r2SCAN gives Wᵢ migration in vanadium aluminum carbide (P6₃/mmc, hexagonal) (remark: a structure wasn't relaxed in its final electronic state) a μ(W) in the lowest-energy state of 0 μB, a relaxation volume in the lowest-energy state of 17.6 Å³, a shortest W–Al interatomic distance in the most stable configuration of 2.57 angstrom and a shortest W–V interatomic distance in the most stable configuration of 2.72 angstrom.